Simulation summary

Q: What does DFT (r2SCAN) give for a GdInZn(0001) slab (P6₃/mmc, No. 194) (a half layer of Gd termination above ZnIn)?
A: The outward relaxation of surface Gd atoms relative to the slab center is -0.31 Å.

Task: estimate the DFT (r2SCAN) result for the (001) surface of YMn2Ge2 (I4/mmm) (ending in half a plane of Y over Ge and 2 Mn).
Answer: outward relaxation of surface Y atoms relative to the slab center -0.41 Å

Task: estimate the DFT (r2SCAN) result for a CdLuNi₄(100) slab (F4̄3m, No. 216) (a half layer of Lu termination above 2 Ni).
Answer: outward relaxation of surface Lu atoms relative to the slab center -0.26 Å

Q: What does r2SCAN+U give for the (100) surface of InMoO4 (P21/c) (ending in O over Mo)?
A: The outward relaxation of surface O atoms relative to the slab center is 0.68 Å.